r²SCAN predicts that MnPd₂Te₂ (Ibam) has an electrons per atom (filled shells, Mn 3d) of 5.5, a band centre from the Fermi level (filled shells, Mn 3d) of -3.28 eV, an electrons per atom (filled shells, Pd 4d) of 9.3, a band centre from the Fermi level (filled shells, Pd 4d) of -2.83 eV, an electrons per atom (filled shells, Te 5s) of 1.8 and a band centre from the Fermi level (filled shells, Te 5s) of -11.94 eV.
r²SCAN gives In₆NbTi₅ (Immm) an electrons per atom (filled shells, In 5p) of 2.4 and a band centre from the Fermi level (filled shells, In 5p) of -3.24 eV.
r²SCAN gives Fe2NbGa (P4/mmm) an electrons per atom (filled shells, Ga 4p) of 2.6 and a band centre from the Fermi level (filled shells, Ga 4p) of -3.52 eV.
r²SCAN predicts that Co₈La₃P₈Sr (P4/mmm) has an electrons per atom (filled shells, La 5d) of 2.2, an electrons per atom (filled shells, La 4f) of 0.2, a band centre from the Fermi level (filled shells, La 4f) of -1.92 eV, an electrons per atom (filled shells, Co 3d) of 8.0, a band centre from the Fermi level (filled shells, Co 3d) of -2.30 eV and an electrons per atom (filled shells, P 3p) of 3.7.
r2SCAN+U predicts that CaNi2O(PO4)2 (Pnma) has an electrons per atom (filled shells, Ni 3d) of 8.0, a band centre from the Fermi level (filled shells, Ni 3d) of -3.31 eV, an electrons per atom (filled shells, P 3p) of 1.0, a band centre from the Fermi level (filled shells, P 3p) of -5.49 eV, an electrons per atom (filled shells, O 2p) of 5.0 and a band centre from the Fermi level (filled shells, O 2p) of -3.29 eV.
r²SCAN gives Br₂LiO₄Sb₃ (Amm2) an electrons per atom (filled shells, Br 4p) of 5.5 and a band centre from the valence band top (filled shells, Br 4p) of -1.92 eV.
r²SCAN gives Nb2FeGe2 (C2/m) an electrons per atom (filled shells, Ge 4p) of 2.9 and a band centre from the Fermi level (filled shells, Ge 4p) of -4.14 eV.
r²SCAN predicts that Mg4NbPt5 (P4/mmm) has an electrons per atom (filled shells, Nb 4d) of 4.2, a band centre from the Fermi level (filled shells, Nb 4d) of -2.67 eV, an electrons per atom (filled shells, Pt 5d) of 9.3 and a band centre from the Fermi level (filled shells, Pt 5d) of -3.49 eV.
r²SCAN gives CaGa₄Pt₃ (P4/mmm) an electrons per atom (filled shells, Pt 5d) of 9.0, a band centre from the Fermi level (filled shells, Pt 5d) of -3.76 eV, an electrons per atom (filled shells, Ga 4s) of 1.2, a band centre from the Fermi level (filled shells, Ga 4s) of -6.87 eV, an electrons per atom (filled shells, Ga 4p) of 2.1 and a band centre from the Fermi level (filled shells, Ga 4p) of -3.98 eV.
r²SCAN predicts that AuGe₄La₂Pt (Amm2) has an electrons per atom (filled shells, Au 5d) of 9.5, a band centre from the Fermi level (filled shells, Au 5d) of -5.66 eV, an electrons per atom (filled shells, Ge 4s) of 1.4, a band centre from the Fermi level (filled shells, Ge 4s) of -8.84 eV, an electrons per atom (filled shells, Ge 4p) of 2.8 and a band centre from the Fermi level (filled shells, Ge 4p) of -3.40 eV.
r²SCAN gives AgAl₃Ca (Cmcm) an electrons per atom (filled shells, Ag 4d) of 9.8, a band centre from the Fermi level (filled shells, Ag 4d) of -5.68 eV, an electrons per atom (filled shells, Al 3p) of 2.5 and a band centre from the Fermi level (filled shells, Al 3p) of -2.93 eV.
r²SCAN gives Ca₄H₁₄Mg₃ (P-62m) an electrons per atom (filled shells, H 1s) of 1.7 and a band centre from the valence band top (filled shells, H 1s) of -2.19 eV.
r²SCAN predicts that Mg₅Y₆Zn (Cmmm) has an electrons per atom (filled shells, Y 4d) of 2.5, a band centre from the Fermi level (filled shells, Y 4d) of -1.15 eV, an electrons per atom (filled shells, Zn 3d) of 9.9 and a band centre from the Fermi level (filled shells, Zn 3d) of -6.90 eV.
r2SCAN+rVV10 gives C16H10F8I2O3S (P-1) an electrons per atom (filled shells, C 2p) of 2.5, a band centre from the valence band top (filled shells, C 2p) of -5.69 eV, an electrons per atom (filled shells, H 1s) of 0.6, a band centre from the valence band top (filled shells, H 1s) of -5.78 eV, an electrons per atom (filled shells, O 2p) of 4.7 and a band centre from the valence band top (filled shells, O 2p) of -4.61 eV.
r2SCAN+rVV10 predicts that Br₁₈CsErTa₆ (P-31c) has an electrons per atom (filled shells, Cs 5p) of 6.0, a band centre from the valence band top (filled shells, Cs 5p) of -9.14 eV, an electrons per atom (filled shells, Er 5d) of 1.7, an electrons per atom (filled shells, Ta 5d) of 3.8, a band centre from the valence band top (filled shells, Ta 5d) of -3.16 eV and an electrons per atom (filled shells, Br 4p) of 5.3.
r²SCAN gives Lu2Ni2In (P4/mbm) an electrons per atom (filled shells, In 5s) of 1.1, a band centre from the Fermi level (filled shells, In 5s) of -6.12 eV, an electrons per atom (filled shells, In 5p) of 2.4 and a band centre from the Fermi level (filled shells, In 5p) of -2.61 eV.
r²SCAN gives Fe₁₄GaMo (Cmmm) an electrons per atom (filled shells, Mo 4d) of 5.4, a band centre from the Fermi level (filled shells, Mo 4d) of -3.19 eV, an electrons per atom (filled shells, Fe 3d) of 6.8, a band centre from the Fermi level (filled shells, Fe 3d) of -2.45 eV, an electrons per atom (filled shells, Ga 4s) of 1.2 and a band centre from the Fermi level (filled shells, Ga 4s) of -7.89 eV.
r²SCAN predicts that Au₂Ge₄Rh₂Sr₃ (Immm) has an electrons per atom (filled shells, Ge 4p) of 3.3 and a band centre from the Fermi level (filled shells, Ge 4p) of -3.08 eV.
r²SCAN gives CaCuGe₂Zn (I-4m2) an electrons per atom (filled shells, Cu 3d) of 9.8, a band centre from the Fermi level (filled shells, Cu 3d) of -3.38 eV, an electrons per atom (filled shells, Zn 3d) of 10, a band centre from the Fermi level (filled shells, Zn 3d) of -7.90 eV, an electrons per atom (filled shells, Ge 4s) of 1.6 and a band centre from the Fermi level (filled shells, Ge 4s) of -9.14 eV.
r2SCAN+rVV10 predicts that HgLi₃Sb₄Sr₂ (P-4m2) has an electrons per atom (filled shells, Hg 5d) of 9.9, a band centre from the Fermi level (filled shells, Hg 5d) of -7.84 eV, an electrons per atom (filled shells, Sb 5s) of 1.7, a band centre from the Fermi level (filled shells, Sb 5s) of -9.41 eV, an electrons per atom (filled shells, Sb 5p) of 4.4 and a band centre from the Fermi level (filled shells, Sb 5p) of -2.54 eV.
r2SCAN+rVV10 gives Rb2HgPaCl6 (R3) an electrons per atom (filled shells, Rb 4p) of 6.0, a band centre from the valence band top (filled shells, Rb 4p) of -11.39 eV, an electrons per atom (filled shells, Hg 5d) of 10, a band centre from the valence band top (filled shells, Hg 5d) of -5.56 eV, an electrons per atom (filled shells, Pa 6d) of 2.2 and an electrons per atom (filled shells, Pa 5f) of 1.8.
r2SCAN+U predicts that NiO₆ScTe (P4₂nm) has an electrons per atom (filled shells, Ni 3d) of 8.0, a band centre from the valence band top (filled shells, Ni 3d) of -3.40 eV, an electrons per atom (filled shells, Sc 3d) of 1.1, a band centre from the valence band top (filled shells, Sc 3d) of -3.14 eV, an electrons per atom (filled shells, Te 5s) of 0.7 and a band centre from the valence band top (filled shells, Te 5s) of -9.76 eV.
r²SCAN predicts that Cu₂GaIr (F-43m) has an electrons per atom (filled shells, Cu 3d) of 9.7, a band centre from the Fermi level (filled shells, Cu 3d) of -3.21 eV, an electrons per atom (filled shells, Ir 5d) of 8.3, a band centre from the Fermi level (filled shells, Ir 5d) of -2.95 eV, an electrons per atom (filled shells, Ga 4s) of 1.2 and a band centre from the Fermi level (filled shells, Ga 4s) of -7.83 eV.
r²SCAN gives Cu₂Lu₂O₂SSe (P4mm) an electrons per atom (filled shells, Lu 5d) of 1.3, a band centre from the valence band top (filled shells, Lu 5d) of -4.54 eV, an electrons per atom (filled shells, Lu 4f) of 14, a band centre from the valence band top (filled shells, Lu 4f) of -4.28 eV, an electrons per atom (filled shells, Cu 3d) of 9.8 and a band centre from the valence band top (filled shells, Cu 3d) of -2.16 eV.
r²SCAN gives GaIr₃Sc₂ (P6₃/mmc) an electrons per atom (filled shells, Ga 4p) of 2.4 and a band centre from the Fermi level (filled shells, Ga 4p) of -4.04 eV.
r²SCAN predicts that Bi₂O₆Ra₃ (I4/mmm) has an electrons per atom (filled shells, Bi 6s) of 1.6, a band centre from the valence band top (filled shells, Bi 6s) of -9.70 eV, an electrons per atom (filled shells, Bi 6p) of 1.5, a band centre from the valence band top (filled shells, Bi 6p) of -4.90 eV, an electrons per atom (filled shells, O 2p) of 5.1 and a band centre from the valence band top (filled shells, O 2p) of -3.62 eV.
r²SCAN predicts that AgAs₄Au₃Sr₂ (P-4m2) has an electrons per atom (filled shells, Ag 4d) of 9.8, a band centre from the Fermi level (filled shells, Ag 4d) of -4.87 eV, an electrons per atom (filled shells, Au 5d) of 9.6, a band centre from the Fermi level (filled shells, Au 5d) of -5.00 eV, an electrons per atom (filled shells, As 4s) of 1.8 and a band centre from the Fermi level (filled shells, As 4s) of -11.10 eV.
r2SCAN+rVV10 predicts that Ag₂Pd₃Te₈ (C2/m) has an electrons per atom (filled shells, Te 5p) of 4.2 and a band centre from the Fermi level (filled shells, Te 5p) of -3.36 eV.
r2SCAN+U gives Ba₂MnO₆Pt (P-3m1) an electrons per atom (filled shells, O 2p) of 5.0 and a band centre from the valence band top (filled shells, O 2p) of -2.81 eV.
r²SCAN gives Na3Ca2RuO6 (C2/m) an electrons per atom (filled shells, Ru 4d) of 5.6, a band centre from the valence band top (filled shells, Ru 4d) of -3.89 eV, an electrons per atom (filled shells, O 2p) of 5.2 and a band centre from the valence band top (filled shells, O 2p) of -2.17 eV.
r²SCAN gives CrIn₅Y (P4/mmm) an electrons per atom (filled shells, In 5p) of 2.0 and a band centre from the Fermi level (filled shells, In 5p) of -3.20 eV.
r²SCAN predicts that PbZnP2O7 (P21/c) has an electrons per atom (filled shells, Pb 6s) of 1.9, a band centre from the valence band top (filled shells, Pb 6s) of -4.77 eV, an electrons per atom (filled shells, Pb 6p) of 0.8, a band centre from the valence band top (filled shells, Pb 6p) of -3.75 eV, an electrons per atom (filled shells, Zn 3d) of 10 and a band centre from the valence band top (filled shells, Zn 3d) of -4.12 eV.